crystal & space group & system & functional & remark & result \\
\hline
rutile GeO2 & P42/mnm & Si on Ge's site, charge 0 & r2SCAN meta-GGA & - & average net Bader charge of 6 oxygen atoms at a distance of 1.8 Å from the defect centre -1.40 e; average net Bader charge of 2 germanium atoms at a distance of 2.8 Å from the defect centre 2.58 e; average net Bader charge of 4 oxygen atoms at a distance of 3.4 Å from the defect centre -1.29 e; average net Bader charge of 3 germanium atoms at a distance of 3.4 Å from the defect centre 2.58 e; average net Bader charge of 2 oxygen atoms at a distance of 5.2 Å from the defect centre -1.29 e \\
non-crystalline Al2O3 carrying 7.2 OH per nm² of surface & - & Zr atom (bonded to 4 Cl, and to 3 O of the surface) of intact adsorbed ZrCl4, coverage 0.90 per nm² & r2SCAN on r2SCAN+rVV10 geometries & one small patch, and a learned potential made the glass; the surface is metastable, as it has a lower form; a bond of the surface opens & ground-state QTAIM charge of Zr 2.51 e; q_Bader(Zr) with the core hole (hole charge included) 2.44 e; number of electrons gained by the adsorbate on core-hole formation from Bader analysis, which overestimates the charge transfer 0.34 \\
a single W adatom on Mo(110) under 1.5% of biaxial compression & - & - & r2SCAN+rVV10 & - & adatom–Mo bond length (shortest) at the lowest-barrier diffusion transition state 2.35 Å; adatom height at the transition state of the easiest hop, relative to the clean surface's outermost atom 1.84 Å; Bader partial charge at the lowest-barrier hop's transition state -0.17 e; adatom spin moment magnitude (Hirshfeld) at the lowest-barrier hopping saddle point 0.00 Bohr magnetons \\
Pca2_1 HfO2 (101) slab in vacuum (8 cation layers) & - & polar axis c, at -3% biaxial strain, bare, faces named by its polarization as cut & r2SCAN on r2SCAN+rVV10 geometries & not checked against measurements & energy of the equally strained parent crystal relative to the unstrained bulk monoclinic (P21/c) phase 157.5 meV per cation \\
gas-phase dissociative ionization e⁻ + BMe2(NEtMe) → BMe2 + NEtMe⁺ (rearranged) + 2 e⁻ & - & - & ωB97M-V//ωB97X-D3(BJ) & not checked against measurements & reaction threshold energy from thermochemistry at 0 K 10.48 eV \\
gas-phase ion-pair dissociation e⁻ + InHFCl → InHF⁺ + Cl⁻ + e⁻ & - & - & PBE0-D3(BJ)//ωB97X-D3(BJ) & not checked against measurements & reaction threshold energy from thermochemistry at 0 K 8.04 eV \\
rutile TiO2 with 6 Sn for Ti in 8 formula units & - & one quasi-random cell, stress-free, space group Cm, the ideal rutile cell's axes a ≤ b, single domain at 0 K and fixed strain & DFT (PBEsol) & the same calculation in r2SCAN+rVV10 missed its lab check; functionals disagree over twofold along one direction; functionals disagree on whether it's polar; undoped rutile TiO2 comes out much too soft & lowest principal static k-value 17.3; middle principal value of the diagonalised static permittivity tensor 22.4; largest principal component of the total (electronic + ionic) static dielectric tensor 41.8 \\
surface reaction MoO(OH)Br2_ads → MoOBr2_ads + OH_ads on tetragonal MoSi2(112), Si termination & - & - & rev-vdW-DF2 & the surface itself rearranges & length of the breaking Mo-O bond in the transition state 2.92 Å; TS imaginary mode frequency with a frozen slab (absolute value) 107 cm-1; q_Bader(ads) at the TS -2.44 e; ZPE difference between transition state and initial state -0.02 eV \\
COOH adsorbed on Ru(0001) precovered with 1.3 PhEt per nm² & - & 1.59 nm² cell, PhEt: ethylbenzene & optB88-vdW//rev-vdW-DF2 & the same calculation in rev-vdW-DF2 missed its lab check on clean surfaces & E_f [H2O(g)/CH4(g)/H2(g) reference] 0.67 eV \\
interstitial Cl in amorphous In-Ga oxide (In:Ga = 1:1) & - & at a site where it rests at charge -1 as a chloride ion, with Cl bonded to Ga at 2.24 Å, In at 2.49 Å, Fermi level at the conduction band minimum, against ½Cl2 & HSE06 (relaxed in HSE06) & a learned potential made the glass; not checked against measurements; one site in one model & formation energy at charge -1 -0.36 eV \\
amorphous SiO2 with 4.1 OH per nm² & - & (1,3-cyclohexadiene)(p-cymene)ruthenium adsorbed on a full inhibitor layer of (dimethylamino)trimethylsilane (bound by SiMe3(NMe2) + H* → SiC3H9* + C2H7N; 2.8 per nm²), 1.45 nm² cell & r2SCAN+rVV10 & one patch of a glass that a learned potential made; the slab has a lower form & shortest H(molecule)–H(inhibitor) distance 2.09 Å; height of the precursor Ru atom above the topmost heavy atom of the undisturbed layer 2.3 Å; net charge of the adsorbed molecule by Bader charge analysis 0.00 e \\
In-substituted wurtzite AlN (33.3% cation-site substitution) & - & stress-free, one quasi-random Al32In16N48 cell & r2SCAN meta-GGA & the same calculation in HSE06 missed its lab check & theoretical energy gap (counting any defect levels) 2.46 eV \\
the gas-phase ion-pair formation e⁻ + B(SMe)3 → B(SMe)2⁺ + SMe⁻ + e⁻ & - & - & r2SCAN-D4//ωB97X-D3(BJ) & not checked against measurements & reaction threshold energy from thermochemistry at 0 K 8.78 eV \\
the reaction Ru(chd)* → Ru* + chd* on Ru/Si-terminated CsCl-type RuSi(110) & - & chd: 1,3-cyclohexadiene & rev-vdW-DF2 & this method puts whole depositions too far uphill & energy of reaction with all species adsorbed separately 1.04 eV \\
the reaction CH3CCH3* → CH3CCH2* + H* on Si-terminated C54-TiSi2(111) & - & - & RPBE//rev-vdW-DF2 & not checked against measurements & energy of reaction with all species adsorbed separately -0.11 eV \\
gas-phase reaction CH3C(O)OH + SiF(OSiH3)3 → HF + Si(OSiH3)3(OC(O)(CH3)) & - & second reactant: a molecular model of a fluoride; surface modeled: silica & PBE0-D3(BJ)//ωB97X-D3(BJ) & not checked against measurements & ΔH‡(298 K) relative to separated reactants on the singlet surface 44.0 kJ/mol \\
hydroxylated anatase TiO2(001), with 4.7 terminal OH per nm², after replacing 3.1 OH per nm² by Cl & - & 1.28 nm² cell & HSE06//r2SCAN+rVV10 & - & E_vac(modified) − E_vac(unmodified), each relative to the potential deep in the slab 0.65 eV \\
AlN (wurtzite), Hf content 6.25% of cation sites, compensating cation vacancies 2.08% of cation sites & - & (0001) film at -2% biaxial strain, one quasi-random Al44Hf3N48 cell & r2SCAN+rVV10 & - & average volume per cation 20.72 Å³; c/a 1.645; average internal cell parameter u, in units of c 0.3797; average in-plane stress (positive = tensile, negative = compressive) -9.4 GPa \\
the gas-phase ion-pair formation e⁻ + FeF2(CO)2 → FeF(CO)2⁺ + F⁻ + e⁻ & - & - & B2GP-PLYP-D3(BJ)//ωB97X-D3(BJ) & not checked against measurements & reaction threshold energy from thermochemistry at 0 K 8.75 eV \\
rock salt GaN with Zr on 6.25% of the cation sites and compensating vacancies on 2.08% of the cation sites & - & stress-free, one quasi-random Ga44Zr3N48 cell & DFT (PBEsol) & the same calculation in r2SCAN+rVV10 missed its lab check & energy above the wurtzite phase 684.6 meV per formula unit \\
amorphous In-Ga-Zn-O (In:Ga:Zn = 4:2:3) & - & O atom (bonded to 2 In and 1 Ga; 2.56 Å from the defect) at an O vacancy (charge +2; the missing O was bonded to 2 In and 2 Ga; nearest metals Ga at 2.3 Å, In at 2.3 Å, Ga at 2.6 Å, In at 2.6 Å and In at 3.4 Å) & LAK on r2SCAN geometries & such values missed their lab check; a learned potential made the glass & ¹⁷O NMR quadrupolar coupling parameter C_Q 4.64 MHz \\
gaseous PCl2(SMe)⁻ & - & doublet, anion of: dichloro(methanethiolato)phosphine & ωB97X-D3(BJ) & - & Hirshfeld charge of the phosphorus atom 0.01 e; Hirshfeld q_min(Cl) -0.43 e; Hirshfeld charge of the most positive chlorine atom -0.41 e; Hirshfeld charge on the methanethiolato ligand -0.17 e; spin population (Hirshfeld) of the phosphorus atom 0.73; Hirshfeld ρs per Cl atom 0.05 \\
one adsorbed Rh atom at a B-type step (triangular microfacet) of Rh(111) with an alternating Rh–Cu step edge & - & - & RPBE & the adatom is metastable, as it's lower once it enters or rearranges the surface; the added element's arrangement is assumed & energy at the lower step edge relative to the terrace -0.718 eV \\
amorphous In-Ga-Zn-O (In:Ga:Zn = 3:1:1) & - & random atom, defect-free & LAK ΔSCF on r2SCAN geometries & not checked against measurements; a learned potential made the glass & site-to-site variation (1σ) in the Zn 2p core-level shift across 8 sites 0.13 eV \\